With r2SCAN on HSE06 geometries, we obtain for F on N's site next to Fe on Ga's site in wurtzite GaN (P63mc) (charge +2, spin 5/2, about Cs symmetry, nucleus: N with 1 Fe at 1.92 Å and 3 Ga at 1.95 to 1.97 Å, 1.92 Å from the atom with the most spin) a quadrupolar coupling constant CQ for nitrogen-14 of -0.69 MHz and a spin density integrated over the atom's Voronoi cell of 0.217 electrons.
With r2SCAN on HSE06 geometries, we obtain for Zn on Al's site next to a vacancy of N in wurtzite AlN (P63mc) (charge -1, spin 1/2, about Cs symmetry, nucleus: N with 4 Al at 1.87 to 1.91 Å, 4.84 Å from the atom with the most spin, mean of 2 alike) a quadrupolar coupling constant CQ for nitrogen-14 of 0.15 MHz and a spin density integrated over the atom's Voronoi cell of 0.041 electrons.